Computed values

compound & symmetry & system & theory & remark & result \\
\hline
amorphous phase of In-Ga-Zn-O with 5:1:6 cation stoichiometry & - & O atom (bonded to 2 In and 2 Zn at 1.98 to 2.38 Å), quenched structure 1, no defects & HSE06 on r²SCAN geometries & such values missed their lab check; a learned potential made the glass; the sign means little, as η is near 1 & oxygen-17 quadrupolar coupling C_Q 4.58 MHz \\
gas-phase reaction SeH(NEtMe) → Se + HNEtMe & - & - & PBE0-D3(BJ) & not checked against measurements & enthalpy change of the reaction at 298 K 130.3 kJ mol⁻¹; molar reaction entropy Δ_rS_m at 298 K and 1 bar 131 J/(mol K) \\
amorphous SiO$_2$ surface with an OH density of 4.1 nm⁻² & - & Ge2H6 adsorbed, cell footprint 1.45 nm² & HSE06-D3(BJ)//r²SCAN+rVV10 & not checked against measurements; one patch of a glass that a learned potential made; the slab has a lower form & molecular ΔE$_{ads}$ (negative for binding) -0.71 eV \\
rutile TiO$_2$ with 2 Ti replaced by Ga and 1 oxygen vacancy in a supercell of 8 formula units & - & lowest-energy configuration found, (101) film epitaxially strained to IrO$_2$, space group P1, ideal rutile axes, single domain at 0 K and constant strain & r²SCAN+rVV10 with PBEsol's Born charges and ε∞ & this method missed its lab check; for one orientation of the dopants; undoped rutile TiO2 comes out much too soft & lowest principal value of the static dielectric constant κ 50.0; intermediate principal value of the static permittivity tensor 73.5; ε$_{static}$ (largest eigenvalue) 107 \\
amorphous In-Zn oxide (In:Zn = 1:3) & - & In atom (bonded to 6 O; 3.43 Å from the defect) at interstitial H (charge -1; as H on metal; nearest metals Zn at 1.8 Å, Zn at 1.9 Å, In at 2.1 Å, Zn at 2.9 Å and Zn at 3.0 Å) & r²SCAN & not checked against measurements; a learned potential made the glass; usually not the lowest form at this charge; without the cell's charged background, about 0.2 eV higher per unit of positive charge; with the core hole its sign may differ & initial-state In 1s core-level binding energy shift relative to the In average in the defect-free film -0.21 eV; initial-state ΔBE(In 1s) vs. the same atom without the defect -0.10 eV \\
SiMe3Cl adsorbed on bare monoclinic ZrO2(-111) & - & coverage 0.75 per nm², reacted: split into SiC3H9 (on O) and Cl (on Zr), 1 Si-Cl bond opened & rev-vdW-DF2//r²SCAN+rVV10 & not checked against measurements; other products may be lower & energy change on reactive adsorption of the gas-phase molecule (negative if exothermic) -2.12 eV \\
cubic Sc2O3 & Ia-3 & interstitial H, with the pure elements as reservoirs & HSE06 & a lower state may be missing; not checked against measurements & E$_{form}$ (E$_F$ at midgap) 0.07 eV; stable charge state q at midgap E$_F$ 1 e; formation energy at the VBM for charge state +1 -2.78 eV; formation energy at the VBM for charge state -1 4.83 eV \\
Si & - & arsenic at a substitutional site adjacent to sulfur at a substitutional site, charge +1, atom: Si with 1 S at 2.27 Å and 3 Si at 2.33 to 2.37 Å, 2.3 Å from the defect & HSE06 ΔSCF on r²SCAN geometries & such values missed their lab check; one k-point can split like atoms by about 0.3 eV; the frozen core may make Si's shifts 10 to 20% too large & Si 2p XPS chemical shift relative to the defect-free host 1.24 eV \\
the gas-phase dissociation IrCp(NH3) → Ir(NH3) + Cp & - & - & B2GP-PLYP-D3(BJ)//ωB97X-D3(BJ) & not checked against measurements; spin-contaminated & bond strength (BDE, 0 K) 3.73 eV \\
Cu(dmap)2 adsorbed on Al-terminated θ-CuAl2(001) precovered with 3.8 CH3 per nm² & - & 1.83 nm² cell, dmap: 1-dimethylamino-2-propoxide & rev-vdW-DF2 & this method missed its lab check on clean surfaces; the surface itself rearranges; the layer rearranges into a higher form than its reference, and a lower one may exist; the search may have missed a lower arrangement of the layer; it binds differently on the clean surface & E$_{ads}$ − E$_{ads}$(clean surface), positive if weaker 0.03 eV \\
polar orthorhombic (Pca21) HfO$_2$ & - & -2% biaxial strain in the (011) plane of the film & r²SCAN+rVV10 & - & mean Hf charge state from Bader partitioning, positive for electron loss 2.73 e; mean O charge state from Bader partitioning, positive for electron loss -1.36 e \\
NH$_2$ on Pt(111) & - & 1.29 nm² of surface per periodic cell & rev-vdW-DF2 & - & work function at an adsorbate density of 0.8 nm⁻² 5.44 eV; q$_{Bader}$ per adsorbate (average, 0.8 nm⁻²) -0.12 e; work function at an adsorbate density of 3.1 nm⁻² 4.11 eV; q$_{Bader}$ per adsorbate (average, 3.1 nm⁻²) -0.16 e; work function at an adsorbate density of 4.7 nm⁻² 3.43 eV; q$_{Bader}$ per adsorbate (average, 4.7 nm⁻²) -0.19 e \\
β-Si$_3$N$_4$(0001) (F: 6.0 nm⁻², NH: 6.0 nm⁻²) plus 1.3 adsorbed HF per nm² & - & simulation cell with a 1.50 nm² cross-section parallel to the surface & r²SCAN+rVV10 & a rebuilt layer, which a real surface needn't reach & ⟨q$_{Bader}$⟩, added H, CN_N = 1 0.42 e; mean H-N bond distance for added H coordinated to 1 N 1.009 Å \\
H-free amorphous silicon oxycarbide with 9 at.% C (Si$_{42}$C$_{10}$O$_{64}$ model) & - & reaction Si-O + H2O → Si-OH + H-O of one molecule with one Si-O bond, one 1.68 Å bond screened for low saddle-point and product energies, nearest neighbours 3 O plus 1 C for the attacked Si and 2 Si for the leaving O, whose bond angle is 125° & transition-state theory on r²SCAN+rVV10 & not checked against measurements; the glass is a bond-switching model; no tunnelling or back reaction & common logarithm of the preexponential factor A in s⁻¹ (T = 25 °C, zero-point contribution included) 12.0; base-10 logarithm of the unimolecular rate constant in s⁻¹ for reaction of the pre-reactive complex at 400 °C 8.7; log10(r/s⁻¹) for the per-bond rate r at 400 °C and an equilibrium gas pressure of 1 bar 6.3; common logarithm of the preexponential factor A in s⁻¹ (T = 400 °C, zero-point contribution included) 11.3; base-10 logarithm of the unimolecular rate constant in s⁻¹ for reaction of the pre-reactive complex at 900 °C 9.5; log10(r/s⁻¹) for the per-bond rate r at 900 °C and an equilibrium gas pressure of 1 bar 5.9 \\
Zn/Si co-substituted wurtzite AlN with cation-site fractions of 8.33% Zn and 8.33% Si & - & (0001) film, ε$_{xx}$ = ε$_{yy}$ = -1%, single SQS cell (Al$_{40}$Zn$_4$Si$_4$N$_{48}$), lowest unconstrained switching pathway found, 48 f.u. switched & HSE06 on r²SCAN+rVV10 geometries & - & calculated VBM–CBM gap (at the transition state) 4.47 eV \\
gas-phase reaction Al(CH3)2Cp → AlCp + C2H6 & - & - & r²SCAN+rVV10//PBE0-D3(BJ) & not checked against measurements & molar reaction enthalpy at 298 K 67.6 kJ mol⁻¹ \\